| crystal | case | functional | remark | result |
|---|---|---|---|---|
| intermediate of the gas-phase oxidative addition Rh(EtCp) + SiH2Cl2 → RhH(SiHCl2)(EtCp) | triplet state, old and new bonds both present | ωB97X-D3(BJ) | - | S − ΣS(free reactants) at 298 K, 1 bar -179.6 J/(mol K); net Hirshfeld charge on the first reactant moiety 0.24 e; excess of spin-up over spin-down electrons on the first reactant's atoms 1.85 |
| product complex of the gas-phase ligand exchange Ni(acac)2 + AlI3 → Ni(acac)I + Al(acac)I2 | triplet; acac: acetylacetonate | ωB97X-D3(BJ) | a ground state's spin is unsure | S − ΣS(free reactants) at 298 K, 1 bar -210.0 J/(mol K) |
| precursor complex for gas-phase protolysis, Sn(N(CH3)2)4 + N2H4 → Sn(N(CH3)2)3(NH2NH) + HN(CH3)2 | calculated as a singlet | ωB97X-D3(BJ) | - | S − ΣS(free reactants) at 298 K, 1 bar -165.7 J/(mol K); net Hirshfeld charge on the first reactant moiety -0.09 e |
| product complex of the gas-phase protolysis Hf(N(CH3)2)4 + HCOOH → Hf(N(CH3)2)3(HCOO) + HN(CH3)2 | calculated as a singlet | ωB97X-D3(BJ) | - | S − ΣS(free reactants) at 298 K, 1 bar -189.1 J/(mol K); net Hirshfeld charge on the first reactant moiety 0.14 e |